Simulation summary

P at the bcc Mo Σ17 (530)[001] symmetric tilt grain boundary, substituting for Mo 0.5 Å from the boundary plane, one solute atom per 0.87 nm² by DFT (r2SCAN) (remark: this method missed its lab check) => segregation energy ΔE_seg from a bulk Mo substitutional site (negative if bound) -1.39 eV